Calculated properties

rev-vdW-DF2//r2SCAN+rVV10 gives the reaction [C2H3O2]* + Mo(NMe2)4 → NMe2* + [C2H3O2]Mo(NMe2)3 (Mo(NMe2)4 = tetrakis(dimethylamido)molybdenum) at a full inhibitor layer of acetic acid (bound by AcOH + OH* → C2H3O2* + H2O; 3.4 per nm²) on non-crystalline SiO₂ with 4.1 surface OH groups per square nanometer (surface cell area 1.45 nm²) (remark: not checked against measurements; an unconfirmed saddle; one patch of a glass that a learned potential made; the slab has a lower form) an apparent barrier (transition state vs. separated reactants) of 0.06 eV and a reaction barrier from the adsorbed state of 0.67 eV.